DFT (r2SCAN) run on YInAl (P-6m2, no. 187) finished: imaginary part of the interband dielectric function at 0.5 eV = 11, imaginary part of the interband dielectric function at 0.75 eV = 22, imaginary part of the interband dielectric function at 1 eV = 29, imaginary part of the interband dielectric function at 1.25 eV = 28, imaginary part of the interband dielectric function at 1.5 eV = 24, imaginary part of the interband dielectric function at 2 eV = 22
DFT (r2SCAN) run on LaYPt4Ge4 (P4mm, no. 99) finished: mean Bader charge on lanthanum atoms = 1.64 e, mean Bader charge on yttrium atoms = 1.83 e, mean Bader charge on platinum atoms = -1.16 e, mean Bader charge on germanium atoms = 0.29 e
r²SCAN + SOC run on Rb3PaS8 (I-42m, no. 121) finished: spin splitting ΔEVB = 0.00 meV, SOC-induced conduction-band spin splitting = 12 meV, spin-splitting parameter α of the conduction band = 0.06 eV Å
DFT (r2SCAN) run on BaC2O2N2 (R-3c) finished: elastic stiffness constant C11 = 125 GPa, elastic stiffness constant C12 = 57.9 GPa, elastic stiffness constant C13 = 28.9 GPa, elastic stiffness constant C33 = 45.4 GPa, elastic stiffness constant C44 = 2.5 GPa, elastic stiffness constant C14 = 0.5 GPa
DFT (r2SCAN) run on Pd3Ag2As2 (C2/m, no. 12) finished: volume = 17.0 Å³/atom
r²SCAN+U run on FeGa2F9 (P-3m1) finished: shear elastic modulus = 58.7 GPa, Young's modulus = 152 GPa, negative ratio of transverse to axial strain = 0.29, ρ_calc = 3.71 g/cm^3, K = 123 GPa, universal anisotropy index A^U = 2.5
DFT (r2SCAN) run on Ni3Ge2 (Pnma) finished: Drude plasma frequency = 3.62 eV, root-mean-square Fermi velocity = 3.35 ×10⁵ m/s, ρ0 × λ = 13.9 ×10⁻¹⁶ Ω m², ħω_p,min = 2.71 eV, highest plasma frequency ωp in any direction = 4.58 eV, product of resistivity and electron mean free path along the most favourable axis = 9.65 ×10⁻¹⁶ Ω m²
r²SCAN+rVV10 run on Cs2TlI5 (I4mm, no. 107) finished: Tl–I nearest-neighbor distance = 2.83 Å, Cs–I nearest-neighbor distance = 4.03 Å
DFT (r2SCAN) run on Y3MgRh2 (P4/mmm) finished: E_f = -0.62 eV atom⁻¹
DFT (r2SCAN) run on RbCdAlF6 (Imma) finished: conduction-band density-of-states effective mass = 0.63 m0, conduction-band effective DOS at 300 K = 1.3e+19 cm⁻³, CB1–CB2 separation = 2.66 eV, effective mass (holes) = 4.1 m0, density-of-states mass md* for holes = 8.9 m0, Nv at 300 K = 6.6e+20 cm⁻³
r²SCAN+rVV10 run on As5Te7I (Cm) finished: elastic stiffness constant C11 = 35.7 GPa, elastic stiffness constant C12 = 8.2 GPa, elastic stiffness constant C13 = 7.7 GPa, elastic stiffness constant C22 = 85.8 GPa, elastic stiffness constant C23 = 19.7 GPa, elastic stiffness constant C33 = 31.3 GPa
DFT (r2SCAN) run on La3ZnAl3 (C2/m, no. 12) finished: total magnetic moment per atom = 0.06 μB/atom